Calculated properties

[HSE] MgCd2Sn in P4/mmm (remark: doubtful): mean Fermi velocity = 12.01 10⁵ m/s
[GGA-PBEsol] MoSi2 in P4/mmm (remark: doubtful): mean Fermi velocity = 6.135 10⁵ m/s
[r²SCAN] PtZn2Ga in P4/mmm (remark: doubtful): mean Fermi velocity = 10.14 10⁵ m/s
[r2SCAN+SOC] Cd2PtAg in P4/mmm (remark: doubtful): mean Fermi velocity = 8.950 10⁵ m/s